Computed values

Formula & Symmetry & Case & Method & Result & measured \\
\hline
F$_2$HNa & I4/mcm & - & DFT (PBEsol) & density 2.600 g/cc; mean NN distance 1.472 angstrom; cell length a 5.193 angstrom; lattice parameter c 5.873 angstrom; mean bond length between the Na site and its 8 nearest neighbours 2.450 angstrom & F2HNa (R-3m): density 2.14 g/cm³ \\
AgNb$_3$ & Cmmm & - & DFT (PBEsol) & density 9.307 g/cc; mean NN distance 2.758 angstrom; cell length a 3.348 angstrom; cell parameter along the b axis 4.383 angstrom; lattice parameter c 9.401 angstrom; d$_{avg}$ (Nb site to first-shell neighbours) 2.966 angstrom & - \\
NTa & I4$_1$md & - & DFT (PBEsol) & density 15.19 g/cc; mean NN distance 2.207 angstrom; cell length a 2.890 angstrom; lattice parameter c 10.20 angstrom; mean bond length between the N site and its 6 nearest neighbours 2.220 angstrom & NTa (hexagonal, P-62m): density 14.36 g/cm³ (theoretical (X-ray) density) \\
GeSi$_3$VW & P4mm & - & DFT (PBEsol) & density 8.124 g/cc; mean NN distance 2.568 angstrom; cell length a 3.185 angstrom; lattice parameter c 7.893 angstrom; mean bond length between the V site and its 10 nearest neighbours 2.594 angstrom & - \\
AsAuCa & F-43m & - & DFT (PBEsol) & density 7.588 g/cc; mean NN distance 2.809 angstrom; cell length a 6.488 angstrom; mean bond length between the As site and its 4 nearest neighbours 2.809 angstrom & - \\
gamma-AgMgSb & - & - & DFT (PBEsol) & density 6.223 g/cc; mean NN distance 2.802 angstrom; cell length a 6.472 angstrom; mean bond length between the Ag site and its 8 nearest neighbours 2.802 angstrom & - \\
HfSiW & I4mm & - & r2SCAN meta-GGA & density 12.96 g/cc; mean NN distance 2.692 angstrom; cell length a 3.332 angstrom; lattice parameter c 9.011 angstrom; mean bond length between the Hf site and its 10 nearest neighbours 2.878 angstrom & - \\
AlInN$_2$ & P3m1 & - & DFT (PBEsol) & density 5.458 g/cc; mean NN distance 1.954 angstrom; cell length a 3.307 angstrom; lattice parameter c 5.454 angstrom; mean bond length between the In site and its 4 nearest neighbours 2.117 angstrom & - \\
cubic AsGa & - & [001] axis strained uniaxially by -1.5% & DFT (PBEsol) & density 5.244 g/cc; mean NN distance 2.460 angstrom; shortest center-to-vertex distance in the As coordination polyhedron 2.460 angstrom; maximum distance from As to its first-shell neighbors 2.460 angstrom; average strain perpendicular to the loading direction 0.490 % & unstrained AsGa (cubic, F-43m): density 5307 kg/m³ (single crystal) \\
GeHfO$_4$ & I4$_1$md & - & DFT (PBEsol) & density 7.963 g/cc; mean NN distance 1.915 angstrom; cell length a 6.542 angstrom; lattice parameter c 6.141 angstrom; average distance from Ge to its 6 nearest neighbors 1.934 angstrom; average distance from Hf to its 6 nearest neighbors 2.059 angstrom & - \\
Cu$_2$PtRh & I-4m2 & - & DFT (PBEsol) & density 13.61 g/cc; mean NN distance 2.637 angstrom; cell length a 3.732 angstrom; lattice parameter c 7.451 angstrom; mean bond length between the Rh site and its 12 nearest neighbours 2.637 angstrom & - \\
pyrite-type OsSe$_2$ & - & - & DFT (PBEsol) & density 11.02 g/cc; mean NN distance 2.469 angstrom; cell length a 5.943 angstrom; mean bond length between the Os site and its 6 nearest neighbours 2.469 angstrom & a = 5.945 Å (pyrite type) \\